gas-phase oxidative addition Ru(cymene) + NH3 → RuH(cymene)(NH2), cymene: p-cymene by ωB97X-D3(BJ) (ωB97X-V for some structures) → entropy of activation at 298 K with respect to the free reactants (singlet channel, 1 bar standard state) -170.2 J/(mol K), zero-point energy correction to the activation enthalpy from separated reactants (singlet pathway) -0.3 kJ/mol
the gas-phase abstraction RhCl(PF3)2 + CH3 → Rh(PF3)2 + CH3Cl by ωB97X-D3(BJ) → Δ‡S at 298 K and 1 bar (doublet PES, referenced to separated reactants) -134.1 J/(mol K), ZPVE term in the enthalpy barrier for the doublet channel with respect to infinitely separated reactants 12.2 kJ/mol
the gas-phase reaction Al(CH3CH(CH3)O)(CH3)2 + SiCl(OSiH3)3 → Al(CH3)2Cl + Si(OSiH3)3(OCH(CH3)2), second reactant: a molecular model of a chloride; surface modeled: silica by ωB97X-D3(BJ) → entropy of activation at 298 K with respect to the free reactants (singlet channel, 1 bar standard state) -267.2 J/(mol K), zero-point energy correction to the activation enthalpy from separated reactants (singlet pathway) 9.6 kJ/mol
gas-phase ligand exchange Pt(acac)2 + AlH(CH3)2 → PtH(acac) + Al(acac)(CH3)2, acac: acetylacetonate by ωB97X-D3(BJ) → entropy of activation at 298 K with respect to the free reactants (singlet channel, 1 bar standard state) -171.2 J/(mol K), zero-point energy correction to the activation enthalpy from separated reactants (singlet pathway) 2.7 kJ/mol